DFT results

Compound & System & Method & Remark & Bader charge of Ta (ground state) [e] & Bader charge of Ta (with the core hole, counting its charge) [e] \\
\hline
clean Ta(110) & surface Ta atom (bonded to 10 Ta, and to B and Cl of the adsorbate; 0.1 Å above the adsorbate-free surface's top heavy atom; one of 2 alike) beside the adsorbed product of the step BCl3 → BCl2* + Cl*, coverage 0.81 per nm² & r2SCAN on r2SCAN+rVV10 geometries & the product may have lower forms & 0.19 & -0.51 \\